Calculated properties

According to r2SCAN+rVV10, EtSH adsorbed on InP(100)-(2×2), ending in P dimers with one H each (associative (non-dissociative) adsorption at 0.72 nm⁻²) has a net Bader charge of the adsorbate of 0.00 e and an adsorption-induced vacuum level shift of -0.31 eV.
According to rev-vdW-DF2, CH3OH on CO-precovered Ir(211) (9.1 CO/nm²) (1.09 nm² of surface per periodic cell) has a net Bader charge of the adsorbate of 0.10 e, a work function change upon adsorption, ΔΦ of -0.29 eV and a highest harmonic wavenumber of the adsorbate of 3310 cm⁻¹.
According to r2SCAN+rVV10, aniline adsorbed on bare α-Al2O3(1-102) (coverage 0.82 per nm², intact) has a net Bader charge of the adsorbate of 0.00 e and an adsorption-induced vacuum level shift of -0.77 eV.
At the rev-vdW-DF2 level, WO2(ads) on Si-terminated t-WSi2(112) with preadsorbed Si (16.9 nm⁻²) (1.24 nm² of surface per periodic cell) (remark: the surface itself rearranges; an adsorbed state may be short-lived; the layer has a lower arrangement that the search missed) shows a net Bader charge of the adsorbate of -2.31 e, a work function change upon adsorption, ΔΦ of 0.26 eV and a highest harmonic wavenumber of the adsorbate of 713 cm⁻¹.
According to rev-vdW-DF2, SiHI2* on Cl-precovered Ni-terminated δ-Ni2Si(100) (cell axes ordered b < a < c, 5.7 Cl per nm²) (1.05 nm² of surface per periodic cell) has a net Bader charge of the adsorbate of 0.23 e, a work function change upon adsorption, ΔΦ of -0.63 eV and a highest harmonic wavenumber of the adsorbate of 1600 cm⁻¹.
According to r2SCAN+rVV10, BCl3 adsorbed on α-cristobalite SiO2(101) with 4.9 Cl per nm² (associative (non-dissociative) adsorption at 0.61 nm⁻²) has a net Bader charge of the adsorbate of 0.00 e and an adsorption-induced vacuum level shift of 0.01 eV.
According to rev-vdW-DF2, adsorbed atomic H on Si-terminated NiSi2(111) precovered with CH3 at 3.5 × 10¹⁴ cm⁻² (1.15 nm² of surface per periodic cell) has a net Bader charge of the adsorbate of -0.62 e, a work function change upon adsorption, ΔΦ of 0.05 eV and a highest harmonic wavenumber of the adsorbate of 1989 cm⁻¹.
At the rev-vdW-DF2 level, a CH3CHCHC surface species on C54-TiSi2(131) with Si and Ti in the outermost layer (axis lengths a < b < c) shows a net Bader charge of the adsorbate of -1.94 e, a work function change upon adsorption at one adsorbate per 1.11 nm² of -0.36 eV and a highest harmonic wavenumber of the adsorbate of 3017 cm⁻¹.
According to rev-vdW-DF2, CH3CH2CH adsorbed on the (110) facet of tetragonal-phase MoSi2 terminated by molybdenum and silicon has a net Bader charge of the adsorbate of -1.31 e, a work function change upon adsorption at one adsorbate per 1.25 nm² of -0.41 eV and a highest harmonic wavenumber of the adsorbate of 3020 cm⁻¹.
At the r2SCAN+rVV10 level, WF6 on the unhydrogenated diamond(100) (2×1) surface with symmetric C–C dimers (associative (non-dissociative) adsorption at 0.99 nm⁻²) (remark: a lower magnetic state wasn't used; at best metastable, as a reacted form is lower in r2SCAN+rVV10) shows a net Bader charge of the adsorbate of -0.07 e and an adsorption-induced vacuum level shift of -0.02 eV.
According to rev-vdW-DF2, SiH3 on PF3-covered, Si-terminated Mo3Si(110) (PF3 coverage 3.7 nm⁻²) (1.35 nm² of surface per periodic cell) has a net Bader charge of the adsorbate of -0.09 e, a work function change upon adsorption, ΔΦ of -0.05 eV and a highest harmonic wavenumber of the adsorbate of 2079 cm⁻¹.
According to r2SCAN+rVV10, HNMe2 adsorbed on β-Si3N4(0001) with 6.0 Cl and 6.0 NH per nm² (coverage 0.67 per nm², intact) has a net Bader charge of the adsorbate of 0.01 e and an adsorption-induced vacuum level shift of -0.21 eV.